A complex of a substitutional tin impurity at the gallium site and fluorine in an interstitial position in indium gallium zinc oxide (InGaZnO4) [P2/m] (atomically ordered alloy) was studied in HSE06 (remark: F_i can rearrange into a lower defect), where its binding energy (Sn_Ga[+] + F_i[0] ⇌ (Sn_Ga-F_i)[+], > 0 is attractive) equals 0.58 eV and its binding energy (Sn_Ga[+] + F_i[−] ⇌ (Sn_Ga-F_i)[0], > 0 is attractive) equals 0.88 eV.
Within r2SCAN, a vacancy of Mg next to a vacancy of Mg in MgO [Fm-3m] is found to have a binding energy (V_Mg[−] + V_Mg[−] ⇌ (V_Mg-V_Mg)[2−], > 0 is attractive) of 0.00 eV and a binding energy (V_Mg[2−] + V_Mg[−] ⇌ (V_Mg-V_Mg)[3−], > 0 is attractive) of -0.62 eV.
A complex of the silicon vacancy and oxygen in an interstitial position in zinc blende Si0.5Ge0.5 (atomically ordered alloy) was studied in HSE06 (remark: v_Si–O_i(0) can rearrange into a lower defect), where its binding energy (V_Si[0] + O_i[0] ⇌ (V_Si-O_i)[0], > 0 is attractive) equals 1.20 eV.
Within HSE06, a complex of nitrogen in an interstitial position and nitrogen in an interstitial position in 4H-carborundum (remark: the host may rearrange around N_i–N_i(+2); N_i can rearrange into a lower defect) is found to have a binding energy (p-type limit, E_F = E_v, > 0 is attractive) of 3.55 eV and a binding energy (E_F = E_v + E_g/2, > 0 is attractive) of 2.57 eV.
Within HSE06, a complex of a substitutional calcium impurity at the yttrium site and a substitutional nitrogen impurity at the oxygen site in cubic yttrium sesquioxide [Ia-3] is found to have a binding energy (Ca_Y[−] + N_O[4+] ⇌ (Ca_Y-N_O)[3+], > 0 is attractive) of 1.71 eV, a binding energy (Ca_Y[−] + N_O[3+] ⇌ (Ca_Y-N_O)[2+], > 0 is attractive) of 1.65 eV, a binding energy (Ca_Y[−] + N_O[2+] ⇌ (Ca_Y-N_O)[+], > 0 is attractive) of 0.77 eV, a binding energy (Ca_Y[−] + N_O[0] ⇌ (Ca_Y-N_O)[−], > 0 is attractive) of 0.03 eV and a binding energy (Ca_Y[−] + N_O[−] ⇌ (Ca_Y-N_O)[2−], > 0 is attractive) of -0.58 eV.
Ca on Hf's site next to N on O's site in monoclinic HfO2 [P21/c] was studied in HSE06 (remark: the host may rearrange around Ca_Hf–N_O(+5); Ca_Hf–N_O(+5) may not be converged; the host may rearrange around Ca_Hf(0); N_O(+5) may not be converged), where its binding energy (Ca_Hf[0] + N_O[5+] ⇌ (Ca_Hf-N_O)[5+], > 0 is attractive) equals 1.51 eV.
Within r2SCAN, C on N's site next to a vacancy of N in wurtzite AlN [P63mc] is found to have a binding energy (C_N[0] + V_N[3+] ⇌ (C_N-V_N)[3+], > 0 is attractive) of 0.42 eV, a binding energy (C_N[0] + V_N[2+] ⇌ (C_N-V_N)[2+], > 0 is attractive) of 0.92 eV, a binding energy (C_N[0] + V_N[+] ⇌ (C_N-V_N)[+], > 0 is attractive) of 0.56 eV, a binding energy (C_N[−] + V_N[+] ⇌ (C_N-V_N)[0], > 0 is attractive) of 0.78 eV, a binding energy (C_N[−] + V_N[0] ⇌ (C_N-V_N)[−], > 0 is attractive) of 0.33 eV and a binding energy (C_N[−] + V_N[−] ⇌ (C_N-V_N)[2−], > 0 is attractive) of -0.10 eV.
Within r2SCAN, a complex of a substitutional carbon impurity at the gallium site and a substitutional indium impurity at the gallium site in gallium mononitride (GaN) is found to have a binding energy (C_Ga[2+] + In_Ga[0] ⇌ (C_Ga-In_Ga)[2+], > 0 is attractive) of 0.48 eV and a binding energy (C_Ga[+] + In_Ga[0] ⇌ (C_Ga-In_Ga)[+], > 0 is attractive) of 0.22 eV.
C on O's site next to Hf on Si's site in α-quartz SiO2 [P3221] was studied in HSE06 (remark: C_O–Hf_Si(+3) has rearranged away from the named sites; C_O–Hf_Si(+3) may not be converged; the host may rearrange around C_O–Hf_Si(+3)), where its binding energy (C_O[2+] + Hf_Si[0] + h⁺ ⇌ (C_O-Hf_Si)[3+], > 0 is attractive) equals 2.06 eV.
Sn on Zn's site next to a vacancy of O in wurtzite ZnO [P63mc] was studied in PBE0, where its binding energy (Sn_Zn[2+] + V_O[0] ⇌ (Sn_Zn-V_O)[2+], > 0 is attractive) equals 1.09 eV.
A complex of a substitutional chlorine impurity at the oxygen site and a substitutional scandium impurity at the zirconium site in m-zirconium(IV) oxide was studied in HSE06, where its binding energy (Cl_O[+] + Sc_Zr[−] ⇌ (Cl_O-Sc_Zr)[0], > 0 is attractive) equals 0.71 eV and its binding energy (Cl_O[0] + Sc_Zr[−] ⇌ (Cl_O-Sc_Zr)[−], > 0 is attractive) equals 0.57 eV.
A complex of a substitutional zinc impurity at the indium site and the indium vacancy in bixbyite diindium trioxide was studied in HSE06 (remark: the host may rearrange around Zn_In–v_In(+2); the host may rearrange around Zn_In(+1); the host may rearrange around v_In(+1)), where its binding energy (Zn_In[+] + V_In[+] ⇌ (Zn_In-V_In)[2+], > 0 is attractive) equals 1.12 eV.